DFT results

When Sr4ZnCdBi4 (space group Cm) is calculated with optB88-vdW, the ΔHf is -0.74 eV per atom. When Ti2CN (space group Pmmn) is calculated with DFT-r2SCAN, the ΔHf is -1.54 eV per atom. We ran DFT-r2SCAN on MgAl2SnO6 (space group R3) and found that its ΔHf is -2.77 eV per atom. We ran r2SCAN+D3(BJ)-ATM on Sc2S (space group P63mc) and found that its ΔHf is -1.46 eV per atom. When Nb2VZn (space group P4/mmm) is calculated with DFT-PBEsol, the ΔHf is 0.00 eV per atom. When La2PtS (space group R-3m) is calculated with rev-vdW-DF2, the ΔHf is -1.63 eV per atom. When GeSi2C3 (space group P3m1) is calculated with DFT-r2SCAN, the ΔHf is -0.11 eV per atom. We ran DFT-PBEsol on Ca2S5O (space group C2) and found that its ΔHf is -1.04 eV per atom. When InAl2Te3 (space group C2/m) is calculated with r2SCAN+D3(BJ), the ΔHf is -0.44 eV per atom. We ran PBEsol+D3(BJ) on ordered HgS0.4Te0.6 (space group Imm2) (remark: doubtful: it includes the strain energy of another functional's geometry) and found that its ΔHf is -0.12 eV per atom. We ran DFT-r2SCAN on Hf2AuCu (space group P4/mmm) and found that its ΔHf is -0.26 eV per atom. We ran DFT-PBEsol on Cs2PdBr3Cl (space group Amm2) and found that its ΔHf is -1.37 eV per atom.